| crystal | symmetry | method | plasma frequency [eV] | rms Fermi velocity [×10⁵ m/s] | resistivity times mean free path [×10⁻¹⁶ Ω m²] | lowest plasma frequency [eV] | highest plasma frequency [eV] | resistivity times mean free path along best axis [×10⁻¹⁶ Ω m²] |
|---|---|---|---|---|---|---|---|---|
| Y5GaTe5 | C2/m | r2SCAN+rVV10 | 1.08 | 3.63 | 159 | 0.97 | 1.23 | 135 |